Sn in Si(001) at +4% strain under F at Δμ = −0.45 eV by our DFT code (LDA) → surface energy σ 1.08 J/m², critical Δμ for surface clearing -0.737 eV, margin to a phase boundary 0.16 eV, segregation energy E_seg -0.102 eV
CuNi4Ce (P-6m2) by r²SCAN → mean atomic volume 13.6 Å^3/atom
YLi2NaH6 (Fm-3m) by PBE → mean atomic volume 8.8 Å^3/atom
H|Si1Ge1|Cl at −1.5% strain with 20×10¹² electrons per cm² by r²SCAN → bandgap Stark shift -77 meV, gate-stack CET 1.62 nm
CaC2-type YbC2 by r2SCAN+rVV10 (remark: the magnetic order is undecided) → total magnetic moment per atom 0.00 μB per atom
NaGeI3 (R3c) by HSE06 → calculated E_g 2.23 eV
LaIr2Ga2 (P4/nmm) by PBE → total magnetic moment per atom 0.00 μB per atom
1T-Nb2CS2 (P-3m1) by r2SCAN+D4 → density ρ 5.37 g/cc, total density of states (TDOS) at E_F 0.29 per eV per atom
Rb2SeCl6 (Fm-3m) by HSE06 → calculated E_g 3.12 eV
ZrAl3-type Pd3Mg by r²SCAN → mean atomic volume 15.2 Å^3/atom
Zn in Al8Ga28N36 by VASP (PBE+U) → log₁₀ of the hole capture rate constant -4.84 cm³/s, emission energy 2.71 eV, radiative capture coefficient for electrons 0.611 10⁻¹³ cm³/s
2H-CdI2 (P-3m1), (01-13) surface by r2SCAN+D4 → surface energy γ 0.15 J/m²
Lu2LiCsO4 (R3m) by r²SCAN → calculated smallest valence-to-conduction band separation at the same k-point 3.46 eV
SnLaI (I4/mmm) by r2SCAN+rVV10 → E_form -1.30 eV/atom
Hf2RePd (Fm-3m) by r2SCAN+rVV10 → density ρ 15.45 g/cc, energy relative to competing phases 58 meV per atom, cohesive energy 7.01 eV/atom, total density of states (TDOS) at E_F 0.73 per eV per atom
TlNbOCl4 (C2) by HSE06 → calculated E_g 2.62 eV